Formula & Symmetry & Case & Method & Remark & Result \\
\hline
MoO$_{2}$Br$_{2}$* on Mo(321) & - & - & rev-vdW-DF2 & this method missed its lab check; some starts fell apart, so it may be short-lived & adsorption energy (negative values indicate binding) -6.47 eV; formation energy w.r.t. Mo(s) + HBr(g) + H$_{2}$O(g) + H$_{2}$(g) -7.10 eV \\
ferroelectric orthorhombic (Pca2_1) ZrO$_{2}$(111) sandwiched between short-circuited Rh(111) electrodes & - & 6 cation planes thick, fcc Rh strained to fit the film, abrupt single-domain model, polarization counted from cubic fluorite & r2SCAN+rVV10 & this method missed its lab check; includes any change in the interface's bonding & ΔΦ$_{B}$ for electrons (P away from electrode − P toward electrode) -0.12 eV; change in electron Schottky barrier height on polarization reversal, scaled to a thick film (P away from minus toward the electrode) -0.11 eV; effective screening length λ$_{eff}$ -0.016 Å \\
tetragonal MoSi$_{2}$ & I4/mmm, #139 & fluorine on the silicon sublattice at the (110) stacking fault, with a shift of 1/4[1-11] & RPBE on r2SCAN geometries & not checked against measurements; a lower structure may be missing & segregation energy at the site closest to the fault plane (negative = bound) 0.065 eV; ΔE$_{seg}$ (most favorable site near the fault, negative = segregation favored) -0.023 eV \\
theta-Al$_{2}$O$_{3}$ & - & V$_\text{Al}$, charge -2, spin 1/2, on the Al site with 4 O at a mean 1.77 Å, about Cs symmetry, nucleus: O with 2 Al at 1.89 to 1.90 Å, with the most spin & hybrid DFT (HSE06) & - & smallest-magnitude principal value of the ¹⁷O hyperfine tensor 84.9 MHz; ¹⁷O HFC principal value A$_{ii}$ (second largest in magnitude) 85.9 MHz; largest-magnitude principal value of the ¹⁷O hyperfine tensor -314 MHz; core spin-polarisation contribution to A$_{iso}$(¹⁷O) 112 MHz \\
the reaction SiI3N(C(CH3)(NCH(CH3)2))(CH(CH3)2)* → iPr-amd* + SiI3* on Ni-terminated δ-Ni2Si(100) (axes b < a < c) & - & iPr-amd: N,N'-diisopropylacetamidinate & harmonic transition-state theory on r2SCAN+rVV10//rev-vdW-DF2 & the same calculation in rev-vdW-DF2 missed its lab check on barriers; the path may rise further; only an estimate, as no saddle converged; further bonds break past the saddle & lg(k$_{rev}$/s⁻¹) at 300 °C, site-normalised, unit coverages -7.6; log10 of the reactive sticking coefficient at 300 °C 0.0 \\
a 6-atom Al cluster on Al(111) & - & lowest heaped or upright form & r2SCAN+rVV10 & - & shortest intracluster Al–Al distance 2.61 Å; minimum distance to surface Al atoms 2.61 Å; net Hirshfeld spin moment of the cluster 0.0 Bohr magnetons; cluster–support adhesion energy, E$_{adh}$ (gas-phase cluster fixed in the adsorbed geometry as reference, positive for binding) 8.52 eV \\
one La interstitial in FSG (SiOF) with 7% F & - & charge +2, Fermi level at mid-gap, mean over cells' lowest sites & r2SCAN+rVV10 on r2SCAN geometries & not checked against measurements; the glass is a bond-switching model & incorporation energy with respect to bulk La -0.67 eV; solution energy (atomic La reference) -4.88 eV \\
low-density a-InGaZnO$_{4}$ model with ρ = 5.24 g·cm⁻³ & - & O atom (bonded to 2 In and 2 Zn at 1.93 to 2.28 Å), defect-free, quenched sample 3 & r2SCAN with semicore states & such values missed their lab check; a learned potential made the glass & ¹⁷O C_Q -2.27 MHz \\
amorphous indium-zinc oxide (1:3 In:Zn) & - & O atom (bonded to 1 In and 3 Zn at 1.95 to 2.08 Å), defect-free, quenched sample 3 & HSE06 on r2SCAN geometries & such values missed their lab check; a learned potential made the glass & ¹⁷O C_Q 2.09 MHz \\
Mo5Si3 & I4/mcm & (101) surface, outer planes as cut: Mo/Mo/Si/Mo at depths of 0.0/0.7/1.1/1.3 Å, axes: 9.7 × 9.7 × 4.9 Å & r2SCAN+rVV10//rev-vdW-DF2 & not checked against measurements & surface energy γ (at mid-range chemical potentials) 3.02 J/m^2 \\
4L-MoSe$_{2}$ in the AbA/BaB/AbA/BaB stacking configuration & - & sites lettered from the bottom, anions in capitals & rev-vdW-DF2 & not checked against measurements & a (constrained to the monolayer lattice constant a$_{ML}$) 3.294 Å; interlayer adhesion energy per interface 22.99 meV/Å²; electrostatic potential difference (vacuum above minus vacuum below) 0.0 mV; perpendicular 2D polarization P$_{⊥}$ (positive from bottom to top) 0.000 pC/m \\
reaction 3 Al(CH3CH(CH2)CH3)3(g) + Ti(C6H6)2(g) → Al3Ti(s) + 2 C6H6(g) + 9 CH3C(CH2)CH3(g) + 9/2 H2(g) & - & - & ωB97M(2) with measured sublimation enthalpies and rev-vdW-DF2's formation energy of the solid & the same calculation in ωB97M-V missed its lab check & 298 K reaction enthalpy 4.55 eV \\